Computed values

With DD-r2SCAN, we obtain for an indium monovacancy ($\mathrm{V_{In}}$) in bixbyite diindium trioxide (6-fold O-coordinated In site, mean distance 2.19 Å, total magnetic moment 0 μB for q = -1 and 1 μB for q = -2, metastable configuration for q = -1) (remark: one charge is never the lowest (negative U); a lower electronic state was found; such values missed their lab check) a vertical emission energy if radiative (electron capture at charge -1) of 2.69 eV.

With rev-vdW-DF2, we obtain for the reaction Ti(CH3NCH2)(N(CH3)2)Cl2* → Ti(N(CH3)2)Cl2* + CH3NCH2* on Al-terminated Al3Ti(110) a Ti-N distance in the transition state (breaking bond) of 3.41 Å, a magnitude of the transition state's imaginary frequency (rigid slab) of 58 cm-1, a net Bader charge on the adsorbate in the transition state of -2.22 e and a zero-point correction to the forward barrier of -0.04 eV.

Calculations on a two-atom system of uncharged Mo and Lu in free space (lowest state found, E(AB) − E(A) − E(B)) with scalar-relativistic MP2 (remark: not checked against measurements; far from CCSD(T), as second order isn't enough) yield an interaction energy (1.4 Å apart) of 25.64 eV, an interaction energy (1.5 Å apart) of 14.05 eV and an interaction energy (1.6 Å apart) of 7.029 eV.

With harmonic transition-state theory on RPBE//rev-vdW-DF2, we obtain for the reaction Ru(chd)(CO)* → Ru(CO)* + chd* on Ru(10-11) (chd: 1,3-cyclohexadiene) (remark: close to its periodic image, so may depend on the cell's size; the barrier may be too low, as DFT didn't follow the whole path; DFT didn't follow the whole path) a log10 of the forward rate constant in s⁻¹ (200 °C) of 0.5, a log10 of the forward rate constant in s⁻¹ (300 °C) of 2.7, a log10 of the forward rate constant in s⁻¹ (400 °C) of 4.3 and a log10 of the backward rate constant in s⁻¹ (300 °C, per site at unit coverages) of 3.6.

With HSE06, we obtain for molybdenum on the silicon site ($\mathrm{Mo_{Si}}$) in 4H-carborundum in P6$_{3}$mc (site 2a, first coordination shell 4 × C, average site–C distance 1.88 Å) a highest stable charge of 2 e.

With HSE06, we obtain for interstitial O in amorphous In-Ga oxide (In:Ga = 1:2) (mean over sites) (remark: a learned potential made the glass; not checked against measurements, and a related check on crystals missed) a transition level above valence band (0/-2) of 1.66 eV.

With scalar-relativistic PBE0, we obtain for a two-atom system of uncharged Na and Ba in free space (lowest state found, E(AB) − E(A) − E(B)) (remark: not checked against measurements) an interaction energy (1.8 Å apart) of 8.389 eV, an interaction energy (2 Å apart) of 4.707 eV, an interaction energy (2.2 Å apart) of 2.777 eV, an interaction energy (2.4 Å apart) of 1.694 eV, an interaction energy (2.6 Å apart) of 1.031 eV and an interaction energy (2.8 Å apart) of 0.610 eV.

Calculations on gaseous V(OH) (name: hydroxovanadium) with ωB97X-D3(BJ) yield a zero-point energy of 0.318 eV.

With DD-r2SCAN, we obtain for a gallium monovacancy ($\mathrm{V_{Ga}}$) in indium gallium zinc oxide in P2/m (ordered cation arrangement, net magnetization 1 μB (q = -2), 0 μB (q = -3)) (remark: one charge is never the lowest (negative U); the same atoms are lower as another defect; the carrier changes its orbital on the way; from an extrapolated curve; such barriers missed their lab check, and real ones can be far lower) a classical capture barrier from the configuration-coordinate curves (hole capture at charge -3) of 0.37 eV.

With transition-state theory on rev-vdW-DF2//r2SCAN+rVV10, we obtain for tetrakis(dimethylamido)hafnium adsorbed on a full inhibitor layer of 1,2-ethanedithiol (bound by ethanedithiol → C2H4* + 2 S* + H2; 2.0 per nm²) on clean tungsten (110) surface (1.48 nm² supercell) (remark: not checked against measurements; the inhibitors move aside, over an unknown barrier; with estimated vibrations) a log10 of the rate constant of molecular desorption in s⁻¹ (150 °C) of 12.6.

With r2SCAN+rVV10//rev-vdW-DF2, we obtain for Ti(C$_{7}$H$_{13}$BN)Cl$_{3}$(s) (molecular solid, SG P21, 2 f.u./primitive cell) (remark: the same calculation in rev-vdW-DF2 missed its lab check on differences between like compounds) a static sublimation energy (no vibrations) of 103.2 kJ/mol and a sublimation enthalpy at 298 K of 99.1 kJ/mol.

With LAK on r2SCAN geometries, we obtain for 4H-SiC (P63mc) doped with nitrogen to 1.3×10²¹ cm⁻³ (2.78% of the silicon sites) (periodic supercell, dopant charge state q = 0, k site next to 4 C, undoped r2SCAN cell parameters, site point group C$_{s}$, SOC not included) (remark: not checked against measurements; another form is close in energy, and other methods may prefer it; the conduction band edge is ill-defined) a shift on doping of the lowest level into which the conduction band edge splits (minority spin) of -0.520 eV, a spectral weight of the lowest level into which the conduction band edge splits (minority spin) of 20 %, a shift on doping of the second-lowest level into which the conduction band edge splits (minority spin) of -0.040 eV, a spectral weight of the second-lowest level into which the conduction band edge splits (minority spin) of 12 %, a shift on doping of the third-lowest level into which the conduction band edge splits (minority spin) of 0.193 eV and a spectral weight of the third-lowest level into which the conduction band edge splits (minority spin) of 66 %.